{"formula": "Si(110):F (1 F per top Si)", "case": "etch step (*Si)SiF3 → *SiF + SiF2(g) (SiF2 leaving; once the site has reacted with 2 F2), in-plane cell area of 1.25 nm²", "xc": "rev-vdW-DF2//r2SCAN+rVV10", "remark": "r2SCAN+rVV10 missed its lab check on barriers", "activation barrier [eV]": 1.33}
{"formula": "SiO2 (amorphous, OH surface density 4.1/nm²)", "case": "etch step (*O)2Si(OH)2 + H2O(g) + H2O(g) → (*O)Si(OH)3 + *OH + H2O(g) (H2O breaking the Si-O back bond, with a second H2O as the proton's relay; once the site has reacted with 1 H2O), surface Si with pre-reaction bonds to O of 1.62, 1.63, 1.63 and 1.64 Å, of which the 1.63 Å one breaks, lateral cell area 1.45 nm²", "xc": "HSE06-D3(BJ)//r2SCAN+rVV10", "remark": "r2SCAN+rVV10 missed its lab check on barriers; a higher saddle may lie on the way; one patch of a glass that a learned potential made; one site of one small amorphous model; the surface is metastable, as it has a lower form", "activation barrier (from the adsorbed state) [eV]": 1.34, "transition-state energy (relative to the separated reactants) [eV]": -0.01, "reverse barrier (from the adsorbed products) [eV]": 0.94}